Calculated properties

Fe2WO6 (Pbcn), (010) face; r2SCAN+U+rVV10; E_surf 1.12 J/m²
Ba2TiS4 (Pnma), (001) face; r2SCAN+rVV10; ionization potential (IP) 4.85 eV
Hf2AgN (Cmcm), (150) face; r²SCAN; E_vac − E_F 3.45 eV
half-Heusler ZrCoBi, (110) face, spin polarisation off; r2SCAN+rVV10; ionization potential (IP) 4.13 eV